Calculated properties

Calculations on ordered Hf0.5Zr0.5In (P4/mmm) with r2SCAN meta-GGA yield a per-atom electron population of the occupied Hf(5d) states of 3.0, an occupied Hf 5d band center relative to the Fermi level of -1.76 eV, a per-atom electron population of the occupied Zr(4d) states of 3.2, an occupied Zr 4d band center relative to the Fermi level of -1.65 eV, a per-atom electron population of the occupied In(5s) states of 1.0 and an occupied In 5s band center relative to the Fermi level of -6.29 eV. With r2SCAN meta-GGA, we obtain for HfZr2InB (P4/mmm) an average Hf Bader charge of 1.27 e, an average Zr Bader charge of 1.35 e, an average In Bader charge of -1.55 e and an average B Bader charge of -2.42 e. Calculations on CaHfGeO5 (C2/c) with r2SCAN meta-GGA yield a principal EFG component Vzz at the Ca site of 5.94 ×10²¹ V/m², an asymmetry parameter of the electric field gradient at Ca of 0.66, a magnitude of e²qQ/h at the Ca site of 5.86 MHz, a highest NQR transition frequency for Ca of 1.20 MHz, a principal EFG component Vzz at the Hf site of -32.1 ×10²¹ V/m² and an asymmetry parameter of the electric field gradient at Hf of 0.39. With r2SCAN meta-GGA, we obtain for orthorhombic TiNiSi (Pnma) (remark: metallic, and in good metals electrons carry most of the heat) a B/G of 1.63, a longitudinal wave velocity of 7.68 km/s, a vt of 4.47 km/s, a mean sound velocity vm of 4.96 km/s, a characteristic Debye temperature Θ of 628 K and a minimum lattice contribution to the thermal conductivity of 1.7 W m⁻¹ K⁻¹.